Computed values

HSE06 run on KSc2F7 (Cmmm) finished: calculated least direct gap = 8.40 eV